First-principles data

compound; symmetry; functional; remark; top zone-centre optical mode [cm⁻¹]
Ga3In4P7; R3m; DFT-PBEsol; without LO-TO splitting; 371